DFT results

With harmonic transition-state theory on optB88-vdW//rev-vdW-DF2, we obtain for breakdown of W(CO)2 already adsorbed on tungsten (110) into W(CO)* and CO* (remark: the same calculation in rev-vdW-DF2 missed its lab check on barriers) a log10 of the forward rate constant in s⁻¹ (200 °C) of 1.7, a log10 of the forward rate constant in s⁻¹ (300 °C) of 3.7, a log10 of the forward rate constant in s⁻¹ (400 °C) of 5.2 and a log10 of the backward rate constant in s⁻¹ (300 °C, per site at unit coverages) of 10.2.
With harmonic transition-state theory on optB88-vdW//rev-vdW-DF2, we obtain for the reaction Mo(CH2CHCH2)Cp(CO)2* → Mo(CH2CHCH2)Cp(CO)* + CO* on Mo(110) precovered with 1.1 (Cp) per nm² (in-plane cell area 1.75 nm²) (remark: the same calculation in rev-vdW-DF2 missed its lab check on clean surfaces' barriers; it may split as it lands; may be too fast, as any rise to the separated fragments isn't counted) a log10 of the forward rate constant in s⁻¹ (200 °C) of 9.4, a log10 of the forward rate constant in s⁻¹ (300 °C) of 10.0 and a log10 of the forward rate constant in s⁻¹ (400 °C) of 10.4.
With harmonic transition-state theory on rev-vdW-DF2, we obtain for the reaction CCHCHCHC(C)CHC* + O* → CCHC(C)CHCCHC* + OH* on Ru(10-11) (remark: this method missed its lab check on barriers) a log10 of the forward rate constant in s⁻¹ (200 °C, per site at unit coverages) of -0.4, a log10 of the forward rate constant in s⁻¹ (300 °C, per site at unit coverages) of 2.0, a log10 of the forward rate constant in s⁻¹ (400 °C, per site at unit coverages) of 3.7 and a log10 of the backward rate constant in s⁻¹ (300 °C, per site at unit coverages) of 3.1.
With harmonic transition-state theory on r²SCAN+rVV10//rev-vdW-DF2, we obtain for the reaction Cu(acac)2* → Cu(CH3C(O)CHC(CH2)O)(acac)* + H* on Al-terminated θ-CuAl2(001) precovered with 5.5 C2H5 per nm² (1.83 nm² cell, acac: acetylacetonate) (remark: the same calculation in rev-vdW-DF2 missed its lab check on clean surfaces' barriers; the surface itself rearranges; it may split as it lands; the layer rearranges into a higher form than its reference, and a lower one may exist; may be too fast, as any rise to the separated fragments isn't counted) a log10 of the forward rate constant in s⁻¹ (200 °C) of -1.3, a log10 of the forward rate constant in s⁻¹ (300 °C) of 0.5 and a log10 of the forward rate constant in s⁻¹ (400 °C) of 1.7.
Calculations on bond cleavage in adsorbed AlH(CH3CH(CH3)O) yielding the adsorbates AlH and CH3CH(CH3)O on aluminum-terminated Al3Ti(110) with harmonic transition-state theory on RPBE//rev-vdW-DF2 (remark: the saddle has no imaginary mode on a rigid slab) yield a log10 of the forward rate constant in s⁻¹ (200 °C) of 5.9, a log10 of the forward rate constant in s⁻¹ (300 °C) of 7.0, a log10 of the forward rate constant in s⁻¹ (400 °C) of 7.8 and a log10 of the backward rate constant in s⁻¹ (300 °C, per site at unit coverages) of 10.4.
With harmonic transition-state theory on rev-vdW-DF2, we obtain for CH3NHCH2* → CH3NHCH* + H* on Cu(111) (remark: this method missed its lab check on barriers) a log10 of the forward rate constant in s⁻¹ (200 °C) of 4.6, a log10 of the forward rate constant in s⁻¹ (300 °C) of 6.2, a log10 of the forward rate constant in s⁻¹ (400 °C) of 7.4 and a log10 of the backward rate constant in s⁻¹ (300 °C, per site at unit coverages) of 8.0.
Calculations on the reaction CH3CH(CH3)OH* → CH3CH(CH3)O* + H* on Ni(111) with harmonic transition-state theory on optB88-vdW//rev-vdW-DF2 (remark: the same calculation in rev-vdW-DF2 missed its lab check on barriers) yield a log10 of the forward rate constant in s⁻¹ (200 °C) of 5.5, a log10 of the forward rate constant in s⁻¹ (300 °C) of 6.8, a log10 of the forward rate constant in s⁻¹ (400 °C) of 7.8, a log10 of the backward rate constant in s⁻¹ (300 °C, per site at unit coverages) of 1.0 and a log10 of the reaction probability per collision from the gas (300 °C) of -3.1.
With harmonic transition-state theory on rev-vdW-DF2, we obtain for detachment of CH3 from surface-bound Al(CH3), with both CH3 and Al staying adsorbed, on Al/Rh-terminated RhAl(110) (remark: this method missed its lab check on barriers) a log10 of the forward rate constant in s⁻¹ (200 °C) of -3.0, a log10 of the forward rate constant in s⁻¹ (300 °C) of -0.4, a log10 of the forward rate constant in s⁻¹ (400 °C) of 1.5 and a log10 of the backward rate constant in s⁻¹ (300 °C, per site at unit coverages) of 8.5.
With harmonic transition-state theory on r²SCAN+rVV10//rev-vdW-DF2, we obtain for the TaN(10-11) surface reaction CH2NH2* → CH2NH* + H* (ε phase, N-terminated slab) (remark: the same calculation in rev-vdW-DF2 missed its lab check on barriers) a log10 of the forward rate constant in s⁻¹ (200 °C) of 4.6, a log10 of the forward rate constant in s⁻¹ (300 °C) of 6.0, a log10 of the forward rate constant in s⁻¹ (400 °C) of 7.0 and a log10 of the backward rate constant in s⁻¹ (300 °C, per site at unit coverages) of -6.7.
Calculations on SiBr3I* → SiBr3* + I* on the Si-terminated NbSi2(10-12) surface with harmonic transition-state theory on optB88-vdW//rev-vdW-DF2 (remark: the same calculation in rev-vdW-DF2 missed its lab check on barriers) yield a log10 of the forward rate constant in s⁻¹ (200 °C) of 11.9, a log10 of the forward rate constant in s⁻¹ (300 °C) of 12.0, a log10 of the forward rate constant in s⁻¹ (400 °C) of 12.1, a log10 of the backward rate constant in s⁻¹ (300 °C, per site at unit coverages) of -1.0 and a log10 of the reaction probability per collision from the gas (300 °C) of 0.0.
With harmonic transition-state theory on RPBE//rev-vdW-DF2, we obtain for the reaction HCOOH* → CHOH* + O* on Co(0001) (remark: the barrier may be far too high, as the path may not begin at the reactant's lowest pose) a log10 of the forward rate constant in s⁻¹ (200 °C) of 0.3, a log10 of the forward rate constant in s⁻¹ (300 °C) of 2.3, a log10 of the forward rate constant in s⁻¹ (400 °C) of 3.7, a log10 of the backward rate constant in s⁻¹ (300 °C, per site at unit coverages) of 4.9 and a log10 of the reaction probability per collision from the gas (300 °C) of -14.0.
With harmonic transition-state theory on r²SCAN+rVV10//rev-vdW-DF2, we obtain for the reaction AlH(CH3CH(CH3)O)* → Al(CH3CH(CH3)O)* + H* on Al-terminated γ-TiAl(110) (remark: the same calculation in rev-vdW-DF2 missed its lab check on barriers; the slab's lower magnetic state isn't used) a log10 of the forward rate constant in s⁻¹ (200 °C) of 7.8, a log10 of the forward rate constant in s⁻¹ (300 °C) of 8.7, a log10 of the forward rate constant in s⁻¹ (400 °C) of 9.3 and a log10 of the backward rate constant in s⁻¹ (300 °C, per site at unit coverages) of 7.6.
With harmonic transition-state theory on r²SCAN+rVV10//rev-vdW-DF2, we obtain for the reaction Al(acac)(CH3)* → Al(acac)* + CH3* on Rh(211) (acac: acetylacetonate) (remark: the same calculation in rev-vdW-DF2 missed its lab check on barriers; the slab's lower magnetic state isn't used) a log10 of the forward rate constant in s⁻¹ (200 °C) of 12.6, a log10 of the forward rate constant in s⁻¹ (300 °C) of 12.7, a log10 of the forward rate constant in s⁻¹ (400 °C) of 12.8 and a log10 of the backward rate constant in s⁻¹ (300 °C, per site at unit coverages) of 8.7.
With harmonic transition-state theory on r²SCAN+rVV10//rev-vdW-DF2, we obtain for the reaction CH3CH(CH2)OH* → CH3C(CH2)OH* + H* on Ir(111) (remark: the same calculation in rev-vdW-DF2 missed its lab check on barriers) a log10 of the forward rate constant in s⁻¹ (200 °C) of 9.6, a log10 of the forward rate constant in s⁻¹ (300 °C) of 10.3, a log10 of the forward rate constant in s⁻¹ (400 °C) of 10.8 and a log10 of the backward rate constant in s⁻¹ (300 °C, per site at unit coverages) of 6.3.
Calculations on the decomposition of chemisorbed or physisorbed SiH3CH2CHCH2 to surface-bound SiH2CH2CHCH2 and H on Co/Si-terminated CoSi(100) with harmonic transition-state theory on r²SCAN+rVV10//rev-vdW-DF2 (remark: the same calculation in rev-vdW-DF2 missed its lab check on barriers; the barrier may be too low, as DFT didn't follow the whole path; it probably has a faster way to split; the slab's lower magnetic state isn't used) yield a log10 of the forward rate constant in s⁻¹ (200 °C) of 11.2, a log10 of the forward rate constant in s⁻¹ (300 °C) of 11.4, a log10 of the forward rate constant in s⁻¹ (400 °C) of 11.6, a log10 of the backward rate constant in s⁻¹ (300 °C, per site at unit coverages) of 6.5 and a log10 of the reaction probability per collision from the gas (300 °C) of 0.0.
Calculations on the reaction CH* → C* + H* on Mo/Si-terminated tetragonal MoSi2(110) with harmonic transition-state theory on RPBE//rev-vdW-DF2 yield a log10 of the forward rate constant in s⁻¹ (200 °C) of -3.6, a log10 of the forward rate constant in s⁻¹ (300 °C) of -0.6, a log10 of the forward rate constant in s⁻¹ (400 °C) of 1.5 and a log10 of the backward rate constant in s⁻¹ (300 °C, per site at unit coverages) of 5.9.